Calculated properties

* one Na atom on free-standing monolayer 1H-WS2 with two neighbouring S vacancies in the upper face, where it lands from above: r²SCAN+rVV10 d_min(Na–S) 3.06 Å